When Ir4Zn5Ga [#12] is calculated with r2SCAN, the real part ε1 of the complex permittivity for 633 nm light is -5.6 and the imaginary part of the dielectric function at 633 nm is 22.
When Rh6Zn5In [#71] is calculated with r2SCAN, the real part ε1 of the complex permittivity for 633 nm light is 0.34 and the imaginary part of the dielectric function at 633 nm is 14.
We ran r2SCAN on MgInGa2 [P4/mmm] and found that its real part ε1 of the complex permittivity for 633 nm light is -39 and its imaginary part of the dielectric function at 633 nm is 18.
We ran r2SCAN on Zr3NiRu2Ga3 [P-62m] and found that its real part ε1 of the complex permittivity for 633 nm light is 2.8 and its imaginary part of the dielectric function at 633 nm is 23.